Simulation summary

Si-doped Σ7 (321)[-111] symmetric tilt grain boundary in fcc Ir, 0.83 nm² per solute atom by PBEsol (remark: the same calculation in r2SCAN missed its lab check) → energy change on moving the solute from a substitutional site in bulk Ir to the most stable segregation site -0.96 eV
Cl-decorated coherent Ir(111)/Ru(0001) interface, A = 0.77 nm² per solute, coincidence lattice of 1:1 surface meshes, azimuthal rotation 0°, Ru strained by 0.5% and 0.5% by PBEsol (remark: not checked against measurements; an idealized interface, with no sites tried inside the Ru) → energy change on moving the solute from a substitutional site in bulk Ir to the most stable segregation site -0.67 eV
S at the coincidence interface of Ir(111) with Si-terminated 3C-SiC(111), most stable interstitial site, one solute atom per 0.77 nm², matched at 4:3 surface cells, rotated by 30°, SiC strained by 1.9% and 1.9% by r²SCAN (remark: not checked against measurements; an idealized interface, with no sites tried inside the SiC) → solute binding energy relative to a substitutional site in bulk Ir, negative if bound 0.29 eV
Ta at the Ir(111)/TiN(111) coincidence interface with Ti-terminated TiN, substitution at the most open Ir site, coverage one solute per 1.02 nm², 16 and 13 surface cells matched, relative rotation 13.9°, TiN strained 0.8% and 0.8% by r²SCAN (remark: not checked against measurements; an idealized interface, with no sites tried inside the TiN) → solute binding energy relative to a substitutional site in bulk Ir, negative if bound 1.62 eV
O at the coincidence interface of Ir(111) with N-terminated wurtzite AlN(000-1), most stable interstitial site, one solute atom per 0.77 nm², matched at 4:3 surface cells, rotated by 30°, AlN strained by 1% and 1% by r²SCAN (remark: not checked against measurements; an idealized interface, with no sites tried inside the AlN; a lower, rearranged form isn't counted) → solute binding energy relative to a substitutional site in bulk Ir, negative if bound -2.17 eV
thorium at the coincidence-lattice interface of iridium (111) with the (0001) face of β-phase Si3N4, one impurity atom per 1.60 nm², near-coincidence match of 25:3 surface cells, in-plane rotation 30°, misfit accommodated by straining Si3N4 3.2% and 3.2% by r²SCAN (remark: not checked against measurements; an idealized interface, with no sites tried inside the Si3N4) → energy change on moving the solute from a substitutional site in bulk Ir to the most stable segregation site -5.85 eV
O at the Ir(111)/TaN(0001) coincidence interface with N-terminated WC-type TaN, one impurity atom per 1.02 nm², near-coincidence match of 16:13 surface cells, in-plane rotation 13.9°, misfit accommodated by straining TaN 2.7% and 2.7% by r²SCAN (remark: not checked against measurements; an idealized interface, with no sites tried inside the TaN) → energy change on moving the solute from a substitutional site in bulk Ir to the most stable segregation site -2.21 eV
O at the coincidence interface of Ir(111) with two sheets of graphene, most stable interstitial site, one solute atom per 0.83 nm², matched at 13:16 surface cells, rotated by 13.9°, graphene strained by -0.5% and -0.5% by r2SCAN+rVV10 (remark: not checked against measurements; an idealized interface, with no sites tried inside the graphene) → solute binding energy relative to a substitutional site in bulk Ir, negative if bound -3.70 eV
interfacial Th in the Ir(111)/SiO2(0001) coincidence interface (crystalline SiO2, α-quartz structure, O-terminated), one impurity atom per 0.83 nm², near-coincidence match of 13:4 surface cells, in-plane rotation 13.9°, misfit accommodated by straining SiO2 -0.4% and -0.4% by RPBE (remark: not checked against measurements; an idealized interface, with no sites tried inside the SiO2; the partner has distorted) → energy change on moving the solute from a substitutional site in bulk Ir to the most stable segregation site -6.94 eV